DFT results

Crystal	Space group	System	experimental value	Method	Remark	Result
AsOF	Pna2_1, No. 33	Si_{As}, on 1 of 8 sublattice sites	-	BEEF-vdW	-	calculated largest energy gap near the Fermi level 1.813 eV; calculated HOMO-LUMO gap 1.813 eV
ordered In0.5Ga0.5Se	P3m1, No. 156	V_{Ga}^0 (site 2 of 2), 32-atom supercell	-	HSE06	-	calculated largest energy gap near the Fermi level 0.721 eV; calculated HOMO-LUMO gap 0.000 eV
fluorite CaF2	-	O_{F}, x_O = 12.5%	undoped CaF2 (Fm-3m): band gap = 11.8 eV (indirect)	r2SCAN+D4	doubtful: the cell's symmetry or starting geometry may have kept it from a lower structure	calculated largest energy gap near the Fermi level 6.170 eV; calculated HOMO-LUMO gap 0.000 eV
InAl4P2As3	I-4m2	Cd substituting for In, 1 in 5	-	HSE06	-	calculated largest energy gap near the Fermi level 1.642 eV; calculated HOMO-LUMO gap 0.000 eV; highest spin moment of any atom 0.077 Bohr magnetons
ordered Mg0.25Cd0.25Zn0.5O	Amm2, No. 38	-	-	HSE06@PBE	-	calculated largest energy gap near the Fermi level 2.275 eV; calculated HOMO-LUMO gap 2.275 eV
BiGaO2S	P4mm, No. 99	Te_{S}, on 1 of 6 sublattice sites	-	DD-PBE0	-	calculated largest energy gap near the Fermi level 1.900 eV; calculated HOMO-LUMO gap 1.900 eV
MgCdZn4O6	Pm, No. 6	V_{O}^0 (site 5 of 6), 24-atom supercell	-	HISS	-	calculated largest energy gap near the Fermi level 2.373 eV; calculated HOMO-LUMO gap 2.373 eV
Tl3PO4	P6_3, No. 173	As_{P}, on 1 of 4 sublattice sites	-	PBEsol	-	calculated largest energy gap near the Fermi level 2.458 eV; calculated HOMO-LUMO gap 2.458 eV